DFT results

Within r²SCAN, a neutral silicon vacancy defect (Vac<sub>Si</sub>) in Zr<sub>3</sub>SiO<sub>8</sub> (P-43m, No. 215) (calculated in a cell of 48 atoms) is found to have a mean outward shift of the defect site's first shell of neighbours of 0.294 Å and a largest shift of a host atom of 0.294 Å.